Crystal; Space group; Case; Functional; Remark; Result; experiment
BaCaF₂; R3̄m, No. 166; -; HSEsol; -; theoretical band gap E_g 0.00 eV; -
Au4Al3; I4/mmm; (110) surface, 12.2 Å film; SCAN+rVV10; doubtful; DOS within ~0.2 eV of E_F 0.292 states/eV per atom; -
Zr₂ZnC(001) slab; Cmcm, No. 63; 6.8-Å-thick slab; GGA-PBEsol; -; γ_surf 1.78 J m-2; -
NaLi₄NBr₂; R3̄m, No. 166; -; MACE-MPA-0 (machine-learned potential); -; formation energy per atom -1.03 eV/atom; -
Ba₂NiSbO₆; Fm3̄m, No. 225; Sn dopant on a Sb site, substitution level 1/4; r2SCAN+SOC; -; DOS within ~0.4 eV of E_F 0.190 states/eV per atom; -
Hf15PdN16; Fmm2; -; HSE06; -; DOS within ~0.4 eV of E_F 0.233 states/eV per atom; -
rutile SnO2; P42/mnm; -; HSE06; -; "unit-cell parameter a 4.760 angstrom; lattice parameter c 3.193 angstrom; volumetric mass density 6.920 g/cm^3; average nearest-neighbor distance ⟨d_NN⟩ 2.060 angstrom; mean interatomic distance between tin and its 6 nearest neighbouring atoms 2.061 angstrom"; a = 4.74 Å, density 6950 kg/m³ (tetragonal, 293 K)
VCrFe₂; F4̄3m, No. 216; -; GGA-PBEsol; -; mean atomic volume 11.2 Å^3/atom; -
CsNiF3; R3m; Co substituting for Ni (site 1 of 2), 1 in 6; DD-r2SCANH; -; "theoretical largest energy gap near the Fermi level 7.825 eV; theoretical energy of the lowest unoccupied state relative to the highest occupied state 7.825 eV; cell spin magnetic moment 5 μB; largest local spin magnetic moment μ_spin 2.757 μB"; -
Sr₂Ga₃(001) slab; Cmcm, No. 63; 10.8-Å-thick slab; SOGGA; -; vacuum work function 3.18 eV; -
Ir3Ni; P4/mmm; -; HSE06; -; DOS within ~0.4 eV of E_F 0.673 states/eV per atom; -
Hf2AlN; R-3m; -; r²SCAN; -; formation energy per atom -1.10 eV/atom; -
Ti₃AgCu₄; Pmm2, No. 25; neutral antisite Cu on the Ag sublattice, 32-atom host supercell, chemical potentials taken from the elemental phases; GGA-PBEsol; -; defect formation energy -0.28 eV; -
CaAlAsO; P63mc; neutral Ar interstitial, 32-atom cell, from the pure elements; rev-vdW-DF2; doubtful: it includes the strain energy of another functional's geometry; defect formation energy 3.69 eV; -
Zr₂Ag₃; I4/mmm, No. 139; -; EAM (force field); "doubtful: it relaxed to a cell whose proportions differ from the given one's by over 8%; without LO-TO splitting"; highest phonon wavenumber at q = 0 (without LO–TO splitting) 192 cm⁻¹; -
Sn3PtS4Se4; Pm; neutral Sn vacancy (next to 2 S and 4 Se), 24-atom cell; DD-r2SCANH; -; theoretical energy of the lowest unoccupied state relative to the highest occupied state 0.104 eV; -
Co₂HfCSi; Cmcm, No. 63; neutral C vacancy, 30-atom simulation cell; HSE06; -; DOS within ~0.4 eV of E_F 0.427 states/eV per atom; -
Cs₃PSe₃; R3m, No. 160; -; r²SCAN; -; theoretical band gap E_g 2.28 eV; -
Li₃H₃N₂; Pm, No. 6; O dopant on a N site (4-fold site), substitution level 1/8; LDA; doubtful: it includes the strain energy of another functional's geometry; energy of substitution -0.50 eV; -
Ca₅TaN₄F₂; Amm2, No. 38; neutral N self-interstitial, 36-atom host supercell, chemical potentials taken from the elemental phases; MS1; doubtful: it includes the strain energy of another functional's geometry; defect formation energy -2.76 eV; -
MoWO₆; P4mm, No. 99; -; PET-OMAD-S (machine-learned potential); doubtful: the cell and its end members may not have kept one structure; ΔE_mix vs. P4/nmm WO₃ and P4/nmm MoO₃ 2.872 meV atom⁻¹; -
AgCuSn; I4/mmm, No. 139; -; GGA-PBEsol; -; wavenumber of the lowest-lying optical phonon at the Brillouin zone centre (negative if imaginary) 66.28 cm⁻¹; -
pyrite-type RuO₂; -; Ni dopant on a Ru site, substitution level 1/16; HSE06; -; energy of substitution 1.39 eV; -
Nb₅V₂CN₆; P3m1, No. 156; P dopant on a N site (site 2 of 6), x_P = 16.7%; HSE06; -; DOS within ~0.4 eV of E_F 0.211 states/eV per atom; -